Task: estimate the r2SCAN+rVV10 on r2SCAN geometries result for the recoil ejection of Si from the surface of Si(100)-(2×1) with F-saturated dimers (1 F on each dimer Si) (kick along the outward normal to the Si atom, which has 4 Si-Si bonds to the surface and lies 2.71 Å below the highest atom, 1.18 nm² cell at 0 K) (remark: the same calculation in r2SCAN missed its lab check on differences between elements' cohesive energies).
Answer: frozen-atom removal energy (to take neutral Si far away with every atom frozen) 9.13 eV

Task: estimate the RPBE on r2SCAN geometries result for the recoil ejection of TiO from the surface of TiN(100) with O on N sites, 5.6 per nm², starting from the bare surface (kick along the outward normal to the group TiO as a whole with ligands that it shared with its neighbours, which has 3 Ti-N, 1 Ti-O and 4 O-Ti bonds to the surface and whose Ti lies 0.27 Å below the highest atom, 0.71 nm² cell at 0 K) (remark: not checked against measurements).
Answer: frozen-atom removal energy (to take neutral TiO far away with every atom frozen) 10.16 eV

Task: estimate the r2SCAN+rVV10 on r2SCAN geometries result for the recoil ejection of InF from the surface of HF-modified a-InGaZnO4 (3.4 HF per nm² added to the bare surface) (kick along the outward normal to the group InF as a whole, which has 4 In-O bonds to the surface and whose In lies 1.92 Å below the highest atom, 1.16 nm² cell at 0 K) (remark: not checked against measurements; a learned potential made the glass).
Answer: frozen-atom removal energy (to take neutral InF far away with every atom frozen) 8.39 eV

Task: estimate the RPBE on r2SCAN geometries result for the recoil ejection of GaH from the surface of GaN(0001), with H on three in four of the top Ga atoms (kick along the outward normal to the group GaH as a whole, which has 3 Ga-N bonds to the surface and whose Ga lies 1.55 Å below the highest atom, 1.05 nm² cell at 0 K) (remark: not checked against measurements).
Answer: frozen-atom removal energy (to take neutral GaH far away with every atom frozen) 6.31 eV

Q: What does RPBE on r2SCAN geometries give for the recoil ejection of F from the surface of fluorinated bixbyite-type In2O3(111) with a bridging F density of 3.4 nm⁻² (kick 25° from the outward normal at a random open azimuth to the F atom, which has 2 F-In bonds to the surface and is outermost, 1.78 nm² cell at 0 K) (remark: not checked against measurements)?
A: The frozen-atom removal energy (to take neutral F far away with every atom frozen) is 4.61 eV.

Task: estimate the r2SCAN meta-GGA result for the recoil ejection of AlF from the surface of initially clean Al(111) surface with F at a coverage of 7.3 × 10¹⁴ cm⁻² (kick along the outward normal to the group AlF as a whole, which has 3 Al-F bonds to the surface and whose Al lies 1.58 Å below the highest atom, 0.83 nm² cell at 0 K) (remark: this method missed its lab check on differences between elements' cohesive energies).
Answer: frozen-atom removal energy (to take neutral AlF far away with every atom frozen) 6.84 eV

Task: estimate the r2SCAN+rVV10 on r2SCAN geometries result for the recoil ejection of Hf from the surface of m-HfO2(-111) bearing 2.3 nm⁻² terminal and 2.3 nm⁻² bridging OH, then with F substituted for OH at 3.1 nm⁻² (kick along the outward normal to the Hf atom, which has 6 Hf-O and 1 Hf-F bonds to the surface and lies 2.01 Å below the highest atom, 1.31 nm² cell at 0 K) (remark: not checked against measurements).
Answer: frozen-atom removal energy (to take neutral Hf far away with every atom frozen) 25.83 eV

Task: estimate the RPBE on r2SCAN geometries result for the recoil ejection of CuCl from the surface of Cu(100), with half a layer of Cl in fourfold hollows (c(2×2)) (kick along the outward normal to the group CuCl as a whole with ligands that it shared with its neighbours, which has 8 Cu-Cu, 1 Cu-Cl and 3 Cl-Cu bonds to the surface and whose Cu lies 1.66 Å below the highest atom, 1.01 nm² cell at 0 K) (remark: the same calculation in r2SCAN missed its lab check on differences between elements' cohesive energies).
Answer: frozen-atom removal energy (to take neutral CuCl far away with every atom frozen) 2.75 eV

Q: What does r2SCAN meta-GGA give for the recoil ejection of Mo from the surface of initially clean Mo(100) surface with S at a coverage of 7.6 × 10¹⁴ cm⁻² (kick along the outward normal to the Mo atom, which has 9 Mo-Mo and 4 Mo-S bonds to the surface and lies 1.25 Å below the highest atom, 0.79 nm² cell at 0 K) (remark: this method missed its lab check on differences between elements' cohesive energies)?
A: The frozen-atom removal energy (to take neutral Mo far away with every atom frozen) is 6.79 eV.

Task: estimate the r2SCAN meta-GGA result for the recoil ejection of WH from the surface of initially clean W(110) surface with H at a coverage of 3.5 × 10¹⁴ cm⁻² (kick along the outward normal to the group WH as a whole with ligands that it shared with its neighbours, which has 10 W-W and 2 H-W bonds to the surface and whose W lies 1.06 Å below the highest atom, 0.85 nm² cell at 0 K) (remark: this method missed its lab check on differences between elements' cohesive energies).
Answer: frozen-atom removal energy (to take neutral WH far away with every atom frozen) 11.12 eV

Q: What does r2SCAN meta-GGA give for the recoil ejection of Cl from the surface of Si0.5Ge0.5 (100) (2×1) dimer-reconstructed surface, one H per dimer atom, partly Cl-substituted (3.3 Cl/nm² in place of H) (kick along the outward normal to the Cl atom, which has 1 Cl-Si bond to the surface and is outermost, 1.22 nm² cell at 0 K) (remark: not checked against measurements)?
A: The frozen-atom removal energy (to take neutral Cl far away with every atom frozen) is 4.15 eV.

Task: estimate the PBEsol on r2SCAN geometries result for the recoil ejection of GaCl from the surface of initially adsorbate-free GaAs(110) slab with Cl added at an areal density of 1.5 nm⁻² (kick along the outward normal to the group GaCl as a whole, which has 3 Ga-As bonds to the surface and whose Ga lies 1.79 Å below the highest atom, 1.35 nm² cell at 0 K) (remark: not checked against measurements).
Answer: frozen-atom removal energy (to take neutral GaCl far away with every atom frozen) 3.58 eV